Simulation summary

## tetragonal La2Mg2Sb2N(1 0 0) slab in I4/mmm, 9.1 Å film
DFT (LDA) results
remark: doubtful: it includes the strain energy of another functional's geometry
surface energy: 1.12 J/m²